Simulation summary

A Zn atom (bonded to 4 O and 1 H; to 5 O without the defect; 1.76 Å from the defect) at an O vacancy holding one H (charge -1; as H on metal; the missing O was bonded to 1 In, 1 Ga and 1 Zn; nearest metals In at 1.7 Å, Ga at 1.8 Å, Zn at 2.1 Å, Zn at 2.8 Å and Ga at 3.1 Å) in amorphous InGaZnO<sub>4</sub> quenched at 3 K/ps was studied in HSE06 on r2SCAN geometries (remark: such values missed their lab check; a learned potential made the glass; metals trap two of the electrons, and in HSE06 such forms are almost never as stable as charge +1), where its ⁶⁷Zn quadrupolar coupling constant C_Q equals 23.4 MHz.
the reaction Cu(hfac)* → Cu(CF3C(O)CC(CF3)O)* + H* on Al-terminated θ-CuAl2(001) (hfac: hexafluoroacetylacetonate) was studied in harmonic transition-state theory on optB88-vdW//rev-vdW-DF2 (remark: the same calculation in rev-vdW-DF2 missed its lab check on barriers; the barrier may be too low, as DFT didn't follow the whole path), where its log10 of the forward rate coefficient in s⁻¹ at 200 °C equals -8.0, its log10 of the forward rate coefficient in s⁻¹ at 300 °C equals -4.1, its log10 of the forward rate coefficient in s⁻¹ at 400 °C equals -1.5 and its base-10 logarithm of the per-site reverse rate constant in s⁻¹ at 300 °C and unit coverages equals 2.4.
The reaction N-H* + HfCl4 → N-HfCl3* + HCl at a full inhibitor layer of CF3COOH (bound by CF3COOH + NH2* → C2O2F3* + NH3; 3.4 per nm²) on a-Si<sub>3</sub>N<sub>4</sub> with an areal density of 4.3 per nm² for NH<sub>2</sub> and 4.3 per nm² for NH (lateral cell area 1.16 nm², under 10 Pa of gas) was studied in transition-state theory on ωB97M-V//r2SCAN+rVV10 (remark: not checked against measurements; from a constrained structure, not a true saddle; its edge-sharing tetrahedra may be unusually reactive; one patch of a glass that a learned potential made; the slab has a lower form; with estimated vibrations), where its log10 of the net rate per site in s⁻¹ at 150 °C, for this reaction in the absence of competing ones equals -5.1, its log10 of the net rate per site in s⁻¹ at 250 °C, for this reaction in the absence of competing ones equals -4.2 and its log10 of the net rate per site in s⁻¹ at 350 °C, for this reaction in the absence of competing ones equals -3.8.
Within ωB97M-V//r2SCAN+rVV10, the reaction O-H* + Ru(EtCp)2 → O-Ru(EtCp)* + EtCpH (Ru(EtCp)2 = bis(ethylcyclopentadienyl)ruthenium) at a full inhibitor layer of butyl(dimethylamino)dimethylsilane (bound by SiMe2(nBu)(NMe2) + H* → SiC6H15* + C2H7N; 2.1 per nm²), less one molecule per cell, on a-SiO<sub>2</sub> slab with 4.1 surface OH per nm² (1.45 nm² periodic slab model) (remark: not checked against measurements; one patch of a glass that a learned potential made; the separated products may be too high; the slab has a lower form) is found to have a reaction energy between isolated reactants and isolated products of 1.89 eV.